Calculated properties

Within DD-r2SCAN, interstitial Ag in α-Al2O3 in R-3c (in its lowest form at each charge) (remark: the supercell may bias an open shell's anisotropy; not checked against measurements) is found to have a slope of the formation energy with tensile biaxial strain in the (001) plane (charge +2, Fermi level at the valence band top) of -182 meV/%, a slope of the formation energy with tensile strain under uniaxial stress along [100] (charge +2, Fermi level at the valence band top, minimum over orientations) of -93 meV/% and a slope of the formation energy with tensile strain under uniaxial stress along [100] (charge +2, Fermi level at the valence band top, maximum over orientations) of -50 meV/%.
Within DD-r2SCAN, the Ta-In pair (TaHf–InHf) in monoclinic hafnium dioxide in P2₁/c, #14 (in its lowest form at each charge) (remark: the supercell may bias an open shell's anisotropy; not checked against measurements) is found to have a slope of the formation energy with tensile biaxial strain in the (001) plane (charge +1, Fermi level at the valence band top) of 44 meV/% and a slope of the formation energy with tensile strain under uniaxial stress along [100] (charge +1, Fermi level at the valence band top) of 23 meV/%.